Computed values

compound  space group  case  method  result
LaNi₂Ir₃ intermetallic  Cm, no. 8  -  DFT-r2SCAN  density 13.84 g/cm³; energy above competing phases 339 meV/atom; cohesive energy 5.88 eV/atom; states at Fermi level 0.98 per eV per atom
mercury tin sulfide HgSn₇S₈  Pmc2₁, no. 26  (110)-oriented surface  r²SCAN+rVV10  surface energy 0.43 J/m2
yttrium zinc fluoride Y₂ZnF₈  C2, no. 5  -  DFT-r2SCAN  volume 13.4 Å³/atom
Ba₅Nb₂O₉(O₂)  Cmcm, no. 63  -  DFT-r2SCAN  hole self-trapping energy 1.07 eV; depth of the self-trapped hole's level 2.14 eV